When rhombohedral Li3Ag3PbBr8 (space group R-3m) (wavelength: 266, thickness: 1200, diameter: 40, bias: 3, gap: HSE06, bands: semilocal) is calculated with a photodiode's simulation (drift-diffusion, with HSE06's gap and AMSET on r2SCAN's bands), the photodiode 3 dB bandwidth is 1.53 GHz, the quantum efficiency at a wavelength of 266 nm is 100 %, the bandwidth-efficiency product is 1.53 GHz and the J_sat is 360.7 A/cm².

We ran a photodiode's simulation (drift-diffusion, with HSE06's gap and AMSET on r2SCAN's bands) on monoclinic PbSn9O20 (space group P2/m) (wavelength: 355, thickness: 2000, diameter: 50, bias: 3, gap: HSE06, bands: semilocal) and found that its photodiode 3 dB bandwidth is 10.32 GHz, its quantum efficiency at a wavelength of 355 nm is 100 %, its bandwidth-efficiency product is 10.32 GHz and its J_sat is 706.9 A/cm².

When rhombohedral Mg5SiAs2 (space group R-3m) (wavelength: 850, thickness: 600, diameter: 5, bias: 1.2, gap: HSE06, bands: hse06) is calculated with a photodiode's simulation (drift-diffusion, with HSE06's gap and carriers and r2SCAN's spectrum), the photodiode 3 dB bandwidth is 8.37 GHz, the quantum efficiency at a wavelength of 850 nm is 8 %, the bandwidth-efficiency product is 0.68 GHz and the J_sat is 4163.9 A/cm².

When cubic BaZrO3 (space group Pm-3m) (wavelength: 243, thickness: 2000, diameter: 80, bias: 5, gap: HSE06, bands: semilocal) is calculated with a photodiode's simulation (drift-diffusion, with HSE06's gap and AMSET on r2SCAN's bands), the photodiode 3 dB bandwidth is 1.91 GHz, the quantum efficiency at a wavelength of 243 nm is 100 %, the bandwidth-efficiency product is 1.91 GHz and the J_sat is 1131.5 A/cm².

We ran a photodiode's simulation (drift-diffusion, with HSE06's gap and AMSET on r2SCAN's bands) on orthorhombic PbSn5O12 (space group Cmmm) (wavelength: 355, thickness: 2000, diameter: 50, bias: 3, gap: HSE06, bands: semilocal) and found that its photodiode 3 dB bandwidth is 10.37 GHz, its quantum efficiency at a wavelength of 355 nm is 100 %, its bandwidth-efficiency product is 10.37 GHz and its J_sat is 662.0 A/cm².

We ran a photodiode's simulation (drift-diffusion, with G0W0's gap and AMSET on r2SCAN's bands) on rhombohedral BiCdO3 (space group R3) (wavelength: 430, thickness: 400, diameter: 20, bias: 0.8, gap: G0W0, bands: semilocal) and found that its photodiode 3 dB bandwidth is 9.97 GHz, its quantum efficiency at a wavelength of 430 nm is 97 %, its bandwidth-efficiency product is 9.63 GHz and its J_sat is 3470.4 A/cm².

We ran a photodiode's simulation (drift-diffusion, with HSE06's gap and carriers and r2SCAN's spectrum) on In2Al3BiSb4 (space group R3m) (wavelength: 980, thickness: 1000, diameter: 20, bias: 1, gap: HSE06, bands: hse06) and found that its photodiode 3 dB bandwidth is 44.01 GHz, its quantum efficiency at a wavelength of 980 nm is 85 %, its bandwidth-efficiency product is 37.23 GHz and its J_sat is 3795.0 A/cm².

When tetragonal MgZnTe2 (space group I-42d) (wavelength: 455, thickness: 2000, diameter: 80, bias: 5, gap: HSE06, bands: semilocal) is calculated with a photodiode's simulation (drift-diffusion, with HSE06's gap and AMSET on r2SCAN's bands), the photodiode 3 dB bandwidth is 9.39 GHz, the quantum efficiency at a wavelength of 455 nm is 99 %, the bandwidth-efficiency product is 9.33 GHz and the J_sat is 806.2 A/cm².

When CuMg2AlTe4 (space group I-4) (wavelength: 355, thickness: 2000, diameter: 80, bias: 5, gap: HSE06, bands: hse06) is calculated with a photodiode's simulation (drift-diffusion, with HSE06's gap and carriers and r2SCAN+rVV10's spectrum), the photodiode 3 dB bandwidth is 12.92 GHz, the quantum efficiency at a wavelength of 355 nm is 100 %, the bandwidth-efficiency product is 12.92 GHz and the J_sat is 862.1 A/cm².

When Zn4Ge3Se10 (space group I-42d) is calculated with a photodiode's simulation (drift-diffusion, with HSE06's gap and AMSET on r2SCAN's bands), the photodiode 3 dB bandwidth is 22.40 GHz, the bandwidth-efficiency product is 21.45 GHz, the J_sat is 4602.2 A/cm² and the quantum efficiency at a wavelength of 470 nm is 96 %.

When In2Si2O7 (space group P21/c) (wavelength: 248, thickness: 2000, diameter: 80, bias: 5, gap: HSE06, bands: semilocal) is calculated with a photodiode's simulation (drift-diffusion, with HSE06's gap and AMSET on r2SCAN's bands), the photodiode 3 dB bandwidth is 0.30 GHz, the quantum efficiency at a wavelength of 248 nm is 70 %, the bandwidth-efficiency product is 0.21 GHz and the J_sat is 97.5 A/cm².

When MgTa2N4 (space group Cmcm) is calculated with a photodiode's simulation (drift-diffusion, with HSE06's gap and AMSET on r2SCAN's bands), the photodiode 3 dB bandwidth is 2.50 GHz, the bandwidth-efficiency product is 2.50 GHz, the J_sat is 11172.6 A/cm² and the quantum efficiency at a wavelength of 470 nm is 100 %.

We ran a photodiode's simulation (drift-diffusion, with HSE06's gap and AMSET on r2SCAN's bands) on rhombohedral HfGe2N4 (space group R-3m) (wavelength: 450, thickness: 2000, diameter: 50, bias: 3, gap: HSE06, bands: semilocal) and found that its photodiode 3 dB bandwidth is 7.34 GHz, its quantum efficiency at a wavelength of 450 nm is 96 %, its bandwidth-efficiency product is 7.03 GHz and its J_sat is 1259.3 A/cm².

We ran a photodiode's simulation (drift-diffusion from r2SCAN and HSE06, with an input set by hand) on In3AsP2 (space group Imm2) (wavelength: 670, thickness: 2000, diameter: 20, bias: 3, gap: HSE06, bands: semilocal, shift: 0.55) (remark: with an input set by hand) and found that its photodiode 3 dB bandwidth is 42.01 GHz, its quantum efficiency at a wavelength of 670 nm is 100 %, its bandwidth-efficiency product is 41.81 GHz and its J_sat is 5601.8 A/cm².

When orpiment (As2S3) (space group P21/c) is calculated with a photodiode's simulation (drift-diffusion, with HSE06's gap and AMSET on r2SCAN's bands), the photodiode 3 dB bandwidth is 3.11 GHz, the bandwidth-efficiency product is 3.11 GHz, the J_sat is 245.4 A/cm² and the quantum efficiency at a wavelength of 266 nm is 100 %.

When tetragonal Ga2GeSe (space group I-42d) (wavelength: 940, thickness: 800, diameter: 10, bias: 2.8, gap: HSE06, bands: hse06) is calculated with a photodiode's simulation (drift-diffusion, with HSE06's gap and carriers and r2SCAN+rVV10's spectrum), the photodiode 3 dB bandwidth is 31.61 GHz, the quantum efficiency at a wavelength of 940 nm is 70 %, the bandwidth-efficiency product is 22.16 GHz and the J_sat is 14314.1 A/cm².

When wurtzite ZnS (wavelength: 355, thickness: 2000, diameter: 50, bias: 3, gap: HSE06, bands: semilocal, hole mobility: 280) is calculated with a photodiode's simulation (drift-diffusion from r2SCAN and HSE06, with an input set by hand) (remark: for evenly absorbed light, since the calculation absorbs none), the photodiode 3 dB bandwidth is 12.18 GHz and the J_sat is 1435.3 A/cm².

We ran a photodiode's simulation (drift-diffusion, with G0W0's gap and AMSET on r2SCAN's bands) on trigonal Sr2LaAlGe2O9 (space group P3m1) (wavelength: 248, thickness: 2000, diameter: 50, bias: 3, gap: G0W0, bands: semilocal) and found that its photodiode 3 dB bandwidth is 1.14 GHz, its quantum efficiency at a wavelength of 248 nm is 13 %, its bandwidth-efficiency product is 0.15 GHz and its J_sat is 470.6 A/cm².

When MgSn2O5 (space group Cmc21) (wavelength: 266, thickness: 1000, diameter: 30, bias: 2, gap: HSE06, bands: semilocal) is calculated with a photodiode's simulation (drift-diffusion, with HSE06's gap and AMSET on r2SCAN's bands), the photodiode 3 dB bandwidth is 20.75 GHz, the quantum efficiency at a wavelength of 266 nm is 100 %, the bandwidth-efficiency product is 20.74 GHz and the J_sat is 2571.4 A/cm².

We ran a photodiode's simulation (drift-diffusion from r2SCAN+rVV10 and HSE06, with an input set by hand) on In3As2P (space group Cmc21) (wavelength: 850, thickness: 1500, diameter: 30, bias: 3, gap: HSE06, bands: hse06, hole mobility: 200) (remark: with an input set by hand) and found that its photodiode 3 dB bandwidth is 35.93 GHz, its quantum efficiency at a wavelength of 850 nm is 100 %, its bandwidth-efficiency product is 35.82 GHz and its J_sat is 4357.1 A/cm².

We ran a photodiode's simulation (drift-diffusion, with HSE06's gap and carriers and r2SCAN+rVV10's spectrum) on orthorhombic Cu2Se (space group Pca21) (wavelength: 980, thickness: 1500, diameter: 20, bias: 2, gap: HSE06, bands: hse06) and found that its photodiode 3 dB bandwidth is 6.09 GHz, its quantum efficiency at a wavelength of 980 nm is 99 %, its bandwidth-efficiency product is 6.02 GHz and its J_sat is 795.8 A/cm².

We ran a photodiode's simulation (drift-diffusion, with HSE06's gap and AMSET on r2SCAN's bands) on ZnIrSbS2 (space group Pca21) (wavelength: 430, thickness: 500, diameter: 20, bias: 1.2, gap: HSE06, bands: semilocal) and found that its photodiode 3 dB bandwidth is 23.35 GHz, its quantum efficiency at a wavelength of 430 nm is 100 %, its bandwidth-efficiency product is 23.34 GHz and its J_sat is 4633.8 A/cm².

We ran a photodiode's simulation (drift-diffusion, with HSE06's gap and AMSET on r2SCAN's bands) on monoclinic CdSiO3 (space group C2/c) (wavelength: 248, thickness: 2000, diameter: 80, bias: 5, gap: HSE06, bands: semilocal) and found that its photodiode 3 dB bandwidth is 0.28 GHz, its quantum efficiency at a wavelength of 248 nm is 80 %, its bandwidth-efficiency product is 0.22 GHz and its J_sat is 99.9 A/cm².

When orthorhombic Ca2Ga2O5 (space group Ima2) (wavelength: 248, thickness: 2000, diameter: 80, bias: 5, gap: HSE06, bands: semilocal) is calculated with a photodiode's simulation (drift-diffusion, with HSE06's gap and AMSET on r2SCAN's bands), the photodiode 3 dB bandwidth is 6.34 GHz, the quantum efficiency at a wavelength of 248 nm is 100 %, the bandwidth-efficiency product is 6.33 GHz and the J_sat is 725.8 A/cm².